Task: estimate the RPBE on r²SCAN geometries result for In on C's site in V2AlC [P63/mmc] (remark: not checked against measurements).
Answer: heat of solution of indium (references: bulk In, diamond-phase carbon) 8.78 eV

Task: estimate the PBEsol on r²SCAN geometries result for an extra Mg atom in amorphous silicon oxycarbide with 9% C and no H (charge 0, mean over cells' lowest sites) (remark: not checked against measurements; the glass is a bond-switching model).
Answer: solution energy with respect to elemental bulk Mg -0.30 eV and insertion energy relative to an isolated Mg atom -2.02 eV